Q: What does HSE06 give for Cu3Se2Tl (C2/m)?
A: The shortest interatomic distance is 2.387 Å.

Task: estimate the PET-MAD-S 1.6 (machine-learned potential) result for the neutral v_Pd defect (site 3 of 5) in La3Pd12Ti (P4/mmm) (pure-element reservoirs, 32-atom supercell).
Answer: E_f 1.43 eV

Q: What does PBEsol+SOC give for the Zn_In defect in InSn (Pmmn) (with 25% zinc)?
A: The electronic DOS in a window of about ±0.4 eV centered on the Fermi energy is 0.475 states/eV per atom.

Q: What does r²SCAN give for the (110) surface of Nb3IrPt2 (P4/mmm) (4.0 Å film)?
A: The electronic DOS in a window of about ±0.2 eV centered on the Fermi energy is 1.040 states/eV per atom.